First-principles data

| crystal | system | theory | d<sub>min</sub>(N-Cu) [angstrom] | Q<sub>Bader</sub> of solute N [e] | extra boundary-normal displacement of the grains compared with the clean boundary (positive = expansion) [angstrom] |
|---|---|---|---|---|---|
| N at the Σ7 (111) twist grain boundary of fcc Cu | interstitial, 2.58 solute atoms per nm² | DFT-r2SCAN | 1.94 | -1.22 | 0.10 |